Compound; Case; Theory; Remark; Result
amorphous phase of In-Ga-Zn-O with 2:1:3 cation stoichiometry; "Ga atom (bonded to 4 O; 3.98 Å from the defect) at interstitial H (charge -1; as H on metal; nearest metals In at 1.9 Å, In at 2.0 Å, In at 3.0 Å, Zn at 3.5 Å and Zn at 3.6 Å)"; r2SCAN; "such values missed their lab check; a learned potential made the glass; usually not the lowest form at this charge; includes a lasting rearrangement of the glass"; "⁷¹Ga C_Q -13.1 MHz; η (EFG) 0.83"
reaction Ir(C2H4)2(Cp)* → Ir(C2H4)2* + (Cp)* on Ir(111) precovered with 3.7 NH per nm²; 1.61 nm² cell; harmonic transition-state theory on RPBE//rev-vdW-DF2; "the layer has a lower arrangement that the search missed; the search may have missed a lower arrangement of the layer; a lower path, on which other bonds change too, may exist; the saddle is mainly another motion than the bond's breaking; may be too fast, as any rise to the separated fragments isn't counted"; "log₁₀ of the forward rate constant k_f (s⁻¹) at 200 °C -11.6; log₁₀ of the forward rate constant k_f (s⁻¹) at 300 °C -7.4; log₁₀ of the forward rate constant k_f (s⁻¹) at 400 °C -4.4; log10 of the reactive sticking coefficient at 300 °C, neglecting site blocking by the layer -26.4"
the reaction WO2Cl2* → WOCl2* + O* on Si-terminated tetragonal WSi2(112) precovered with 14.5 Si per nm²; 1.24 nm² cell; harmonic transition-state theory on RPBE//rev-vdW-DF2; "the saddle has no imaginary mode on a rigid slab; the search may have missed a lower arrangement of the layer; the saddle is mainly another motion than the bond's breaking; may be too fast, as any rise to the separated fragments isn't counted"; log10 of the reactive uptake coefficient per gas-surface collision at T = 300 °C -4.7
reaction SiH3N(CH3)2* → N(CH3)2* + SiH3* on Si-terminated CoSi2(111) precovered with 3.4 acac per nm²; 1.49 nm² cell, acac: acetylacetonate; optB88-vdW//rev-vdW-DF2; "the same calculation in rev-vdW-DF2 missed its lab check on clean surfaces' barriers; the surface itself rearranges; the layer rearranges into a lower form than its reference; an adsorbed state may be short-lived; it may split as it lands; the layer has a lower arrangement that the search missed; counts from the reactant's rearranged layer; the top may be too high, as its layer is in a higher form than the reactant's"; transition-state energy relative to the adsorbed reactant 1.69 eV
Sc-substituted polar orthorhombic HfO2 with Sc on 6.25% of cation sites and 1.56% of the O sites vacant to compensate it; (111) film at -1% biaxial strain, one quasi-random Hf30Sc2O63 cell, lowest unconstrained path found for polarization reversal in 32 formula units; HSE06 on r²SCAN+rVV10 geometries; -; theoretical bandgap energy (at the transition state) 5.4 eV
the reaction CH3CH2C* → CH3CHC* + H* on Rh(100); -; rev-vdW-DF2; -; "breaking C-H bond distance at the TS 1.62 Å; magnitude of the imaginary frequency at the transition state in the rigid-slab approximation 802 cm-1; net QTAIM charge on the adsorbate in the transition state -0.31 e; ZPE(TS) − ZPE(reactant state) -0.15 eV"
wurtzite AlN with Mg on 8.33% of the cation sites and Hf on 8.33% of the cation sites; (0001) film at -2% biaxial strain, one quasi-random Al40Mg4Hf4N48 cell, uniform polarization reversal through the layered hexagonal structure; PBEsol; "the same calculation in r2SCAN+rVV10 missed its lab check; real films switch at far lower fields"; "E_c,int from the path's maximum slope, forward direction 35.7 MV/cm; intrinsic coercive field for backward switching, from the steepest slope of the energy path 34.9 MV/cm"
w-InN; Fe interstitial, charge +2, 4 unpaired electrons, no free-carrier scattering, averaged over directions; PBEsol (partly with r²SCAN force constants) + T-matrix and Boltzmann transport; "the same calculation in r2SCAN missed its lab check on dopants that give free carriers; the defect's scattering is probably a little low; leaves out scattering by the defect's spin or reorientation; the host's gap nearly or wholly closes in this functional"; "lattice contribution to the thermal conductivity at 300 K with 1 × 10¹⁷ defects per cm³ 112 W m⁻¹ K⁻¹; lattice thermal conductivity κ_L (300 K, 1e18 defects/cm³) 109 W m⁻¹ K⁻¹; phononic thermal conductivity at 300 K with 1 × 10¹⁹ defects per cubic centimetre 91.7 W m⁻¹ K⁻¹; κ_ph (T = 300 K, N_def = 1 × 10²⁰ cm⁻³) 50.9 W m⁻¹ K⁻¹; lattice thermal conductivity (LTC) with 1 × 10^21 defects/cm^3 at T = 300 K 20.7 W m⁻¹ K⁻¹"
gaseous InH(OiPr); name: hydrido(isopropoxo)indium; binary-encounter-Bethe (BEB) theory on G0W0 levels//ωB97X-D3(BJ); not checked against measurements; "Maxwellian-averaged ionization rate coefficient at an electron temperature of 2 eV 5.7e-16 m³/s; Maxwellian-averaged ionization rate coefficient at an electron temperature of 3 eV 3.8e-15 m³/s; Maxwellian-averaged ionization rate coefficient at an electron temperature of 5 eV 2.2e-14 m³/s; Maxwellian-averaged ionization rate coefficient at an electron temperature of 10 eV 1.1e-13 m³/s"
Al/Ru-terminated RuAl(110) with one Al atom 2.1 Å below the surface replaced by Ta; -; RPBE on rescaled rev-vdW-DF2 geometries; the same calculation in rev-vdW-DF2 missed its lab check on pure metals; "formation energy of substitutional Ta on the Al site (referenced to the elemental solids) -0.52 eV; E_segr from a like site at 4.2 Å depth to this site (negative if exothermic) -0.05 eV"
Nb2O5 glass; one H2O molecule, at one cell's lowest site, centred 1.66 Å from the nearest atom of the undisturbed glass, closest contact H to O 1.54 Å; rev-vdW-DF2 on r²SCAN+rVV10 geometries; "not checked against measurements; a learned potential made the glass; bonds of the glass change; for the intact gas, which may also react with the glass; counted from a lower form of the glass"; dissolution energy (referenced to the free gas, negative if favorable) -0.90 eV
a bilayer of α-In2Se3-type In2S3 (fourfold side down) on α-In2Se3-type In2S3 (fourfold side up) sliding from AcBbA BcCaB to AcBbA CaAbC stacking; at -2% biaxial strain, sites lettered from the bottom, anions in capitals; rev-vdW-DF2; "not checked against measurements; a layer's own planes slip at some shifts, so it may keep its form only by symmetry"; "strained lattice constant a (fixed at the isolated layer's value at this strain) 3.813 Å; change in the electrostatic potential offset (upper vacuum plateau minus lower) 0.2 mV; switchable 2D polarization (half the absolute change in out-of-plane dipole moment per unit area) 0.001 pC/m; τ_max for interlayer sliding 319 MPa"